ωB97M-V/SMD//B3LYP-D4 gives the aqueous reaction HF + [SiH(OH)(BH3)(SiH3)]⁻ → [SiF(OH)(BH3)(SiH3)]⁻ + H2 (undissociated molecules at 1 mol/L in pure water, no explicit solvent) (remark: ωB97M-V favors borates' fluorination far too much, to judge by measurements; the continuum hydrates HF too weakly; continuum solvation is poor at so high a charge) a Gibbs free energy change for the reaction at 25 °C of -121.1 kJ mol⁻¹ and an electronic reaction energy ΔE of -119.7 kJ mol⁻¹.
DLPNO-CCSD(T)/CBS//B3LYP-D4 plus ωB97M-V/SMD solvation gives the aqueous reaction with reactants HF and SiF$_2$(GeH$_3$)$_2$ and products SiF$_3$(GeH$_3$) and GeH$_4$ (undissociated molecules at 1 mol/L in pure water, no explicit solvent) (remark: checked against only a few measurements; the continuum hydrates HF too weakly) a Gibbs free energy change for the reaction at 25 °C of -137.9 kJ mol⁻¹.
ωB97M-V/C-PCM//B3LYP-D4 gives the aqueous reaction with reactants Si(OH)$_3$(OCH$_2$CH$_3$) and H$_2$O and products CH$_3$CH$_2$OH and Si(OH)$_4$ (undissociated molecules at 1 mol/L in pure water, no explicit solvent) (remark: checked against only a few measurements) a Gibbs free energy change for the reaction at 25 °C of -9.5 kJ mol⁻¹.
ωB97M-V/C-PCM//B3LYP-D4 predicts that the aqueous reaction with reactants SiHF(GeH$_3$)$_2$ and H$_2$O and products SiHF(OH)(GeH$_3$) and GeH$_4$ (undissociated molecules at 1 mol/L in pure water, no explicit solvent) (remark: checked against only a few measurements) has a Gibbs free energy change for the reaction at 25 °C of -101.8 kJ mol⁻¹.
ωB97M-V/C-PCM//B3LYP-D4 predicts that the aqueous reaction H3PO4 + H4O6Si2 (SMILES O[Si]1(O)O[Si](O)(O)O1) → Si(OH)2(OSi(OH)3)(OP(O)(OH)2) (undissociated molecules at 1 mol/L in pure water, no explicit solvent) (remark: checked against only a few measurements) has a Gibbs free energy change for the reaction at 25 °C of -87.5 kJ mol⁻¹.
ωB97M-V/C-PCM//B3LYP-D4 gives the aqueous reaction with reactants CH$_3$C(O)OOH and GeH(SiH$_3$)$_3$ and products CH$_3$COOH and GeH(SiH$_3$)$_2$(OSiH$_3$) (undissociated molecules at 1 mol/L in pure water, no explicit solvent) (remark: checked against only a few measurements) a Gibbs free energy change for the reaction at 25 °C of -410.8 kJ mol⁻¹.
LC-ωPBE-D3(BJ)/SMD//B3LYP-D4 predicts that the aqueous reaction with reactants S(O)$_2$(OH)(OOH) and GeH$_2$(SiH$_3$)$_2$ and products H$_2$SO$_4$ and GeH$_2$(SiH$_3$)(OSiH$_3$) (undissociated molecules at 1 mol/L in pure water, no explicit solvent) (remark: checked against only a few measurements) has a Gibbs free energy change for the reaction at 25 °C of -437.4 kJ mol⁻¹.
LC-ωPBE-D3(BJ)/SMD//B3LYP-D4 gives the aqueous reaction H2O + Mo(O)2(OH)(OMo(O)2(OH)) → Mo(O)2(OH)2 + Mo(O)2(OH)2 (undissociated molecules at 1 mol/L in pure water, no explicit solvent) (remark: checked against only a few measurements) a Gibbs free energy change for the reaction at 25 °C of 6.6 kJ mol⁻¹.
LC-ωPBE-D3(BJ)/SMD//B3LYP-D4 predicts that the aqueous reaction with reactants HCl and Ge(OH)(GeH$_3$)$_3$ and products H$_2$O and GeCl(GeH$_3$)$_3$ (undissociated molecules at 1 mol/L in pure water, no explicit solvent) (remark: checked against only a few measurements) has a Gibbs free energy change for the reaction at 25 °C of -59.4 kJ mol⁻¹.
ωB97M-V/SMD//B3LYP-D4 predicts that the aqueous reaction Si(CH3)(OSiH3)3 + H3PO4 → Si(CH3)(OSiH3)2(OP(O)(OH)2) + SiH3(OH) (undissociated molecules at 1 mol/L in pure water, no explicit solvent) (remark: checked against only a few measurements) has a Gibbs free energy change for the reaction at 25 °C of 7.2 kJ mol⁻¹ and an electronic reaction energy ΔE of -2.3 kJ mol⁻¹.
DLPNO-CCSD(T)/CBS//B3LYP-D4 plus ωB97M-V/SMD solvation gives the aqueous reaction HOOCCOOH + Sn(OH)3(OIn(OH)2(H2O)) → Sn(OH)3(OC(O)(C(O)(OH))) + In(OH)3(H2O) (undissociated molecules at 1 mol/L in pure water, no explicit solvent) (remark: checked against only a few measurements) a Gibbs free energy change for the reaction at 25 °C of 1.2 kJ mol⁻¹.
ωB97M-V/C-PCM//B3LYP-D4 predicts that the aqueous reaction with reactants H$_2$O$_2$ and SiH$_2$(SiH$_3$)$_2$ and products H$_2$O and SiH$_2$(SiH$_3$)(OSiH$_3$) (undissociated molecules at 1 mol/L in pure water, no explicit solvent) (remark: checked against only a few measurements) has a Gibbs free energy change for the reaction at 25 °C of -492.0 kJ mol⁻¹.